HSE06+D3 run on GaBrI2 (C2/m), under 3 GPa pressure finished: first-shell I bond distance (max.) = 2.468 Å, ΔV/V_0 = -23.39 %
r²SCAN+D3(BJ) run on Hg2AsI2 (P-1), under 8 GPa pressure finished: first-shell I bond distance (max.) = 2.739 Å, ΔV/V_0 = -20.67 %